Task: estimate the r2SCAN meta-GGA result for Nb2CuCS2 (P3m1, no. 156) (-1.5% isotropic strain within the (11-20) plane) (remark: without LO-TO splitting).
Answer: highest phonon wavenumber at q = 0 (without LO–TO splitting) 637 cm-1

Q: What does HSE06+D3 give for Hf2ZrS3Se3 (P3m1, no. 156) (remark: without LO-TO splitting)?
A: The highest phonon wavenumber at q = 0 (without LO–TO splitting) is 337 cm-1.

Q: What does HSE06 hybrid DFT give for Ta2WSiC4 (P3m1) (remark: without LO-TO splitting)?
A: The highest phonon wavenumber at q = 0 (without LO–TO splitting) is 751 cm-1.

Task: estimate the SevenNet-0 (machine-learned potential) result for SrCd2O3 (Immm) (remark: without LO-TO splitting).
Answer: highest phonon wavenumber at q = 0 (without LO–TO splitting) 502 cm-1

Q: What does r2SCAN meta-GGA give for Na2TlInI4 (P2/m, no. 10) (remark: without LO-TO splitting)?
A: The highest phonon wavenumber at q = 0 (without LO–TO splitting) is 133 cm-1.

Task: estimate the r2SCAN meta-GGA result for La2Pd2PBiO2 (P4mm, no. 99) (remark: without LO-TO splitting).
Answer: highest phonon wavenumber at q = 0 (without LO–TO splitting) 383 cm-1

Task: estimate the DFT (PBEsol) result for Ta2PdSb3 (P-4m2) (remark: without LO-TO splitting).
Answer: highest phonon wavenumber at q = 0 (without LO–TO splitting) 205 cm-1

Q: What does DFT (PBEsol) give for SnZn4SSe4 (R3m, no. 160) (remark: without LO-TO splitting)?
A: The highest phonon wavenumber at q = 0 (without LO–TO splitting) is 287 cm-1.

Task: estimate the DFT (PBEsol) result for LaAgCdSb2 (P3m1, no. 156) (at a pressure of 4 GPa) (remark: without LO-TO splitting).
Answer: highest phonon wavenumber at q = 0 (without LO–TO splitting) 165 cm-1

Task: estimate the PET-OMat-S (machine-learned potential) result for Nb4SiCN2 (Pmm2, no. 25) (remark: without LO-TO splitting).
Answer: highest phonon wavenumber at q = 0 (without LO–TO splitting) 558 cm-1

Q: What does HSEsol give for ScNbO4 (Cmc2_1, no. 36) (+2.4% (001) biaxial strain, out-of-plane dimension fixed) (remark: without LO-TO splitting)?
A: The highest phonon wavenumber at q = 0 (without LO–TO splitting) is 970 cm-1.

Task: estimate the DFT (PBEsol) result for ordered GdNiGe0.5Si0.5 (P-6m2, no. 187) (remark: without LO-TO splitting).
Answer: highest phonon wavenumber at q = 0 (without LO–TO splitting) 323 cm-1

Q: What does DFT (PBEsol) give for ordered Sc0.5In0.5N (Cm, no. 8) (remark: without LO-TO splitting)?
A: The highest phonon wavenumber at q = 0 (without LO–TO splitting) is 601 cm-1.

Q: What does PET-OMAD-S (machine-learned potential) give for Ni3Si (Pm-3m, no. 221) (+2% uniaxial deformation along [110]) (remark: without LO-TO splitting)?
A: The highest phonon wavenumber at q = 0 (without LO–TO splitting) is 336 cm-1.

Task: estimate the r2SCAN meta-GGA result for NbIrTiAl (F-43m, no. 216) (remark: not the ground state; without LO-TO splitting).
Answer: highest phonon wavenumber at q = 0 (without LO–TO splitting) 312 cm-1

Q: What does rigid-ion Morse (force field) give for Ba2SrO3 (Immm, no. 71) (remark: without LO-TO splitting)?
A: The highest phonon wavenumber at q = 0 (without LO–TO splitting) is 372 cm-1.